Calculated properties

[r2SCAN+rVV10] monoclinic Ba2GaSe4 (P21/c, #14): band gap pressure coefficient = -43.3 meV/GPa, theoretical ∂E_g/∂(ln V) = 1.53 eV, theoretical volume deformation potential of the minimum direct band gap = 1.53 eV, bulk modulus of elasticity = 35.3 GPa
[DFT (r2SCAN)] monoclinic SrSnO3 (P21/c, #14): band gap pressure coefficient = 48.5 meV/GPa, theoretical ∂E_g/∂(ln V) = -5.90 eV, theoretical volume deformation potential of the minimum direct band gap = -6.32 eV, bulk modulus of elasticity = 122 GPa
[r2SCAN+U+rVV10] monoclinic C4H8K2N4NiO10 (P21/c, #14): band gap pressure coefficient = 2.8 meV/GPa, theoretical ∂E_g/∂(ln V) = -0.08 eV, theoretical volume deformation potential of the minimum direct band gap = -0.18 eV, bulk modulus of elasticity = 27.0 GPa
[DFT (r2SCAN)] tetragonal Ba3Bi2O6 (I4/mmm, #139): band gap pressure coefficient = -31.2 meV/GPa, theoretical ∂E_g/∂(ln V) = 2.43 eV, theoretical volume deformation potential of the minimum direct band gap = 0.26 eV, bulk modulus of elasticity = 77.7 GPa
[DFT (r2SCAN)] monoclinic Li2In2GeS6 (Cc, #9): band gap pressure coefficient = -43.4 meV/GPa, theoretical ∂E_g/∂(ln V) = 1.25 eV, theoretical volume deformation potential of the minimum direct band gap = 1.25 eV, bulk modulus of elasticity = 28.7 GPa
[DFT (r2SCAN)] Ba6Y2PtRu3O18 (P3m1): band gap pressure coefficient = 8.9 meV/GPa, theoretical ∂E_g/∂(ln V) = -1.11 eV, relative change in magnetic moment per unit volumetric strain, (dM/M)/(dV/V) = 0.14, bulk modulus of elasticity = 125 GPa
[r2SCAN+rVV10] triclinic C4H7ONICl (P-1, #2): band gap pressure coefficient = -24.0 meV/GPa, theoretical ∂E_g/∂(ln V) = 0.27 eV, theoretical volume deformation potential of the minimum direct band gap = 0.28 eV, bulk modulus of elasticity = 11.1 GPa
[r2SCAN+rVV10] hexagonal CrSeS (P-6m2, #187): band gap pressure coefficient = 21.9 meV/GPa, theoretical ∂E_g/∂(ln V) = -0.68 eV, theoretical volume deformation potential of the minimum direct band gap = -0.77 eV, relative change in magnetic moment per unit volumetric strain, (dM/M)/(dV/V) = 0.65, bulk modulus of elasticity = 30.9 GPa
[DFT (r2SCAN)] orthorhombic Ca6RuN5 (Cmcm, #63): band gap pressure coefficient = -4.3 meV/GPa, theoretical ∂E_g/∂(ln V) = 0.35 eV, theoretical volume deformation potential of the minimum direct band gap = 0.30 eV, relative change in magnetic moment per unit volumetric strain, (dM/M)/(dV/V) = 0.16, bulk modulus of elasticity = 81.9 GPa
[DFT (r2SCAN)] NaPrO2 (I41/amd) (remark: 4f levels left out): band gap pressure coefficient = 95.9 meV/GPa, theoretical ∂E_g/∂(ln V) = -7.45 eV, theoretical volume deformation potential of the minimum direct band gap = -7.40 eV, bulk modulus of elasticity = 77.7 GPa
[r2SCAN+rVV10] orthorhombic SrGa2Te4 (Cccm, #66): band gap pressure coefficient = -85.4 meV/GPa, theoretical ∂E_g/∂(ln V) = 2.38 eV, theoretical volume deformation potential of the minimum direct band gap = 1.68 eV, bulk modulus of elasticity = 27.8 GPa
[DFT (r2SCAN)] rhombohedral K2Zr(BO3)2 (R-3m, #166): band gap pressure coefficient = 16.3 meV/GPa, theoretical ∂E_g/∂(ln V) = -1.02 eV, theoretical volume deformation potential of the minimum direct band gap = -1.02 eV, bulk modulus of elasticity = 62.5 GPa
[DFT (r2SCAN)] ZnB2S4O16 (P21/c): band gap pressure coefficient = 68.2 meV/GPa, theoretical ∂E_g/∂(ln V) = -3.02 eV, theoretical volume deformation potential of the minimum direct band gap = -3.02 eV, bulk modulus of elasticity = 44.3 GPa
[DFT (r2SCAN)] CaGaO(BO3) (Ccc2): band gap pressure coefficient = 37.1 meV/GPa, theoretical ∂E_g/∂(ln V) = -3.25 eV, theoretical volume deformation potential of the minimum direct band gap = -5.18 eV, bulk modulus of elasticity = 87.6 GPa
[r2SCAN+U] orthorhombic Fe5O4F8 (Cmmm, #65): band gap pressure coefficient = -6.1 meV/GPa, theoretical ∂E_g/∂(ln V) = 0.65 eV, theoretical volume deformation potential of the minimum direct band gap = 0.00 eV, relative change in magnetic moment per unit volumetric strain, (dM/M)/(dV/V) = 0.11, bulk modulus of elasticity = 107 GPa
[DFT (r2SCAN)] monoclinic Tb2OS2 (P21/c, #14) (remark: 4f levels left out): band gap pressure coefficient = -16.7 meV/GPa, theoretical ∂E_g/∂(ln V) = 1.62 eV, theoretical volume deformation potential of the minimum direct band gap = 2.14 eV, bulk modulus of elasticity = 97.2 GPa
[DFT (r2SCAN)] orthorhombic KBaVO4 (Pnma, #62): band gap pressure coefficient = 10.2 meV/GPa, theoretical ∂E_g/∂(ln V) = -0.53 eV, theoretical volume deformation potential of the minimum direct band gap = -0.71 eV, bulk modulus of elasticity = 52.2 GPa
[r2SCAN+rVV10] monoclinic ZrSn2F8 (C2/m, #12): band gap pressure coefficient = -121 meV/GPa, theoretical ∂E_g/∂(ln V) = 2.38 eV, theoretical volume deformation potential of the minimum direct band gap = 2.89 eV, bulk modulus of elasticity = 19.6 GPa
[DFT (r2SCAN)] monoclinic Ba2NbF8 (Cm, #8): band gap pressure coefficient = -2.7 meV/GPa, theoretical ∂E_g/∂(ln V) = 0.14 eV, theoretical volume deformation potential of the minimum direct band gap = 0.18 eV, relative change in magnetic moment per unit volumetric strain, (dM/M)/(dV/V) = 0.00, bulk modulus of elasticity = 51.4 GPa
[DFT (r2SCAN)] rhombohedral Li3In2(PO4)3 (R-3, #148): band gap pressure coefficient = 58.9 meV/GPa, theoretical ∂E_g/∂(ln V) = -5.55 eV, theoretical volume deformation potential of the minimum direct band gap = -6.16 eV, bulk modulus of elasticity = 94.2 GPa
[r2SCAN+rVV10] triclinic ZnAl2Te3Se (P1, #1): band gap pressure coefficient = 23.3 meV/GPa, theoretical ∂E_g/∂(ln V) = -0.91 eV, bulk modulus of elasticity = 38.9 GPa
[DFT (r2SCAN)] monoclinic PdSO4 (C2/c, #15): band gap pressure coefficient = 26.9 meV/GPa, theoretical ∂E_g/∂(ln V) = -0.49 eV, theoretical volume deformation potential of the minimum direct band gap = -0.55 eV, bulk modulus of elasticity = 18.4 GPa
[DFT (r2SCAN)] orthorhombic ScTaO4 (Pnc2, #30): band gap pressure coefficient = 2.7 meV/GPa, theoretical ∂E_g/∂(ln V) = -0.50 eV, theoretical volume deformation potential of the minimum direct band gap = -0.50 eV, bulk modulus of elasticity = 185 GPa
[r2SCAN+U] tetragonal K5Ti3F14 (P4/mnc, #128): band gap pressure coefficient = -15.1 meV/GPa, theoretical ∂E_g/∂(ln V) = 0.48 eV, theoretical volume deformation potential of the minimum direct band gap = 0.48 eV, relative change in magnetic moment per unit volumetric strain, (dM/M)/(dV/V) = 0.01, bulk modulus of elasticity = 31.8 GPa
[DFT (r2SCAN)] CaAsP (C2): band gap pressure coefficient = -42.6 meV/GPa, theoretical ∂E_g/∂(ln V) = 1.77 eV, theoretical volume deformation potential of the minimum direct band gap = 0.89 eV, bulk modulus of elasticity = 41.6 GPa
[DFT (r2SCAN)] orthorhombic BaAsF5 (Pbcm, #57): band gap pressure coefficient = 29.8 meV/GPa, theoretical ∂E_g/∂(ln V) = -0.78 eV, theoretical volume deformation potential of the minimum direct band gap = 0.09 eV, bulk modulus of elasticity = 26.1 GPa
[DFT (r2SCAN)] rhombohedral Sc2(CN2)3 (R-3c, #167): band gap pressure coefficient = 6.1 meV/GPa, theoretical ∂E_g/∂(ln V) = -0.44 eV, theoretical volume deformation potential of the minimum direct band gap = -0.11 eV, bulk modulus of elasticity = 71.7 GPa
[r2SCAN+rVV10] Ba4Ag4Si2Te9 (Pbam): band gap pressure coefficient = 5.9 meV/GPa, theoretical ∂E_g/∂(ln V) = -0.23 eV, theoretical volume deformation potential of the minimum direct band gap = 0.20 eV, bulk modulus of elasticity = 39.0 GPa
[r2SCAN+rVV10] monoclinic NaB(OH)4 (P21/c, #14): band gap pressure coefficient = 118 meV/GPa, theoretical ∂E_g/∂(ln V) = -3.79 eV, theoretical volume deformation potential of the minimum direct band gap = -3.79 eV, bulk modulus of elasticity = 32.1 GPa
[DFT (r2SCAN)] monoclinic MgP2O6 (C2/c, #15): band gap pressure coefficient = 70.2 meV/GPa, theoretical ∂E_g/∂(ln V) = -6.01 eV, theoretical volume deformation potential of the minimum direct band gap = -6.01 eV, bulk modulus of elasticity = 85.6 GPa
[DFT (r2SCAN)] α-CaAlF5 (C2/c): band gap pressure coefficient = 66.1 meV/GPa, theoretical ∂E_g/∂(ln V) = -5.59 eV, theoretical volume deformation potential of the minimum direct band gap = -5.59 eV, bulk modulus of elasticity = 84.7 GPa
[r2SCAN+U] monoclinic BiVO3F (P21/c, #14): band gap pressure coefficient = -47.0 meV/GPa, theoretical ∂E_g/∂(ln V) = 2.76 eV, theoretical volume deformation potential of the minimum direct band gap = 2.68 eV, relative change in magnetic moment per unit volumetric strain, (dM/M)/(dV/V) = 0.23, bulk modulus of elasticity = 58.6 GPa